Simulation summary

At the HSE06 on r²SCAN geometries level, an O atom (bonded to 1 In, 1 Ga and 1 Zn; to 2 In, 1 Ga and 1 Zn without the defect; 2.19 Å from the defect) at an O vacancy holding one H (charge +1; as H on metal; the missing O was bonded to 2 In and 1 Ga; nearest metals In at 2.1 Å, In at 2.2 Å, Ga at 2.9 Å, Zn at 3.8 Å and Zn at 4.1 Å) in InGaZnO$_4$ in a low-density amorphous state at 5.53 g/cm³ (remark: such values missed their lab check; a learned potential made the glass) shows a quadrupole coupling C_Q of ¹⁷O of 4.61 MHz.